First-principles data

LAK on r2SCAN geometries predicts that an In atom (neighbours O at 2.06, 2.19, 2.20 and 2.20 Å; nearest metal Zn at 3.00 Å; 2.22 Å from the defect) with the most spin in its sphere at an O vacancy (charge +1; the missing O was bonded to 1 In and 3 Zn; nearest metals Zn at 1.9 Å, Zn at 2.0 Å, In at 2.2 Å, Zn at 2.4 Å and Ga at 3.4 Å) in non-crystalline InGaZnO₄ (remark: not checked against measurements; a learned potential made the glass; it may ionize in a larger cell; the isotropic part lacks core polarization; this form is never the stable one in HSE06) has an isotropic hyperfine interaction with the indium-115 nucleus of 4790 MHz, a ¹¹⁵In HFCC (smallest-magnitude principal component) of 4732 MHz, a second-strongest principal hyperfine coupling to the indium-115 nucleus of 4737 MHz and a ¹¹⁵In hyperfine coupling tensor principal component (largest in magnitude) of 4903 MHz.

LAK on r2SCAN geometries predicts that an In atom (neighbours O at 2.06, 2.09, 2.29 and 2.30 Å; H at 1.79 Å; nearest metal Zn at 3.14 Å; 1.79 Å from the defect) at an O vacancy holding one H (charge 0; as H on metal; the missing O was bonded to 4 In; nearest metals In at 2.1 Å, In at 2.1 Å, In at 2.6 Å, In at 2.6 Å and In at 2.9 Å) in amorphous InGaZnO_x (In/Ga/Zn molar ratio 3/1/1) (remark: not checked against measurements; a learned potential made the glass; it may ionize in a larger cell; the isotropic part lacks core polarization; this form is never the stable one in HSE06) has an isotropic hyperfine interaction with the indium-115 nucleus of 456 MHz, a ¹¹⁵In HFCC (smallest-magnitude principal component) of 440 MHz, a second-strongest principal hyperfine coupling to the indium-115 nucleus of 441 MHz and a ¹¹⁵In hyperfine coupling tensor principal component (largest in magnitude) of 488 MHz.

LAK on r2SCAN geometries gives an In atom (neighbours O at 2.03, 2.08, 2.08 and 2.08 Å; nearest metal Zn at 3.02 Å; 2.51 Å from the defect) at an O vacancy holding one H (charge 0; as H on metal; the missing O was bonded to 3 In and 1 Ga; nearest metals In at 1.8 Å, In at 1.9 Å, In at 2.5 Å, In at 3.3 Å and In at 3.4 Å) in amorphous InGaZnO_x (In/Ga/Zn molar ratio 4/1/1) (remark: not checked against measurements; a learned potential made the glass; it may ionize in a larger cell; the isotropic part lacks core polarization; this form is never the stable one in HSE06) an isotropic hyperfine interaction with the indium-115 nucleus of 27.4 MHz, a ¹¹⁵In HFCC (smallest-magnitude principal component) of 25.2 MHz, a second-strongest principal hyperfine coupling to the indium-115 nucleus of 27.3 MHz and a ¹¹⁵In hyperfine coupling tensor principal component (largest in magnitude) of 29.6 MHz.

DFT (r2SCAN) gives an In atom (neighbours O at 2.11, 2.20, 2.20, 2.23, 2.24 and 2.33 Å; nearest metal Ga at 3.26 Å; 4.68 Å from the defect) at an O vacancy (charge +1; the missing O was bonded to 1 In, 2 Ga and 1 Zn; nearest metals In at 2.1 Å, Ga at 2.4 Å, Zn at 2.6 Å, Ga at 2.8 Å and Zn at 3.2 Å) in amorphous InGaZnO_x (In/Ga/Zn molar ratio 1/4/1) (remark: not checked against measurements; a learned potential made the glass; this method's Ga and In couplings were 30 to 70% too small in two measured radicals; the isotropic part lacks core polarization; this form is never the stable one in HSE06) an isotropic hyperfine interaction with the indium-115 nucleus of 102 MHz, a ¹¹⁵In HFCC (smallest-magnitude principal component) of 102 MHz, a second-strongest principal hyperfine coupling to the indium-115 nucleus of 102 MHz and a ¹¹⁵In hyperfine coupling tensor principal component (largest in magnitude) of 103 MHz.